Simulation summary

Na6CaBr8 (space group Fm-3m) by HSE06 -> volume 29.1 Å³/atom
ordered HgTe0.75S0.25 (space group P-4m2) by r²SCAN -> volume 33.0 Å³/atom
TaNiOs (space group P63/mmc) by r²SCAN -> volume 13.9 Å³/atom
Ca4Ta2O9 (calcium tantalum oxide) (space group P-3c1) by HSE06 -> volume 13.5 Å³/atom
In2(CN2)3 (space group R-3c) by r²SCAN+rVV10 -> volume 13.9 Å³/atom
BaLa3Te4 (space group Cmmm) by r²SCAN+rVV10 -> volume 35.6 Å³/atom
BaSrTi2O6 (space group P4mm) by r²SCANh -> volume 12.3 Å³/atom
ordered ZnTe0.25Se0.75 (space group P-43m) by r²SCAN -> volume 24.2 Å³/atom